Computed values

Crystal; Case; Functional; Remark; Result
bond scission of adsorbed Rh(CH₂CHCH₂)(CO)₂ that gives Rh(CH₂CHCH)(CO)₂* and H* on rhodium (211); -; RPBE//rev-vdW-DF2; this method puts whole depositions too far uphill; reaction energy with each species adsorbed separately -0.05 eV
the gas-phase dissociative electron attachment e⁻ + SnCl3(OH) → SnCl3⁻ + OH; -; r2SCAN-D4//ωB97X-D3(BJ); not checked against measurements; thermochemical onset at 0 K -0.54 eV
dipolar dissociation (DD) channel e⁻ + Ge(OH)₃ → [OH]⁻ + [Ge(OH)₂]⁺ + e⁻ (gas phase); -; CCSD(T)//ωB97X-D3(BJ); not checked against measurements; thermochemical onset at 0 K 10.08 eV
W(110)/a-Al₂O₃/W(110); "O atom (bonded to 1 Al at 1.82 Å and 3 W at 2.19 to 2.28 Å; 1.5 Å outside the electrode's outer plane) in a stack"; r2SCAN ΔSCF; "atoms' shifts narrowly missed their lab check; one small model of the interface; the stack has a lower, rebuilt form; the oxide's binding energies are probably too high"; BE(O 1s) from the Fermi level after calibration against a single measured line 531.43 eV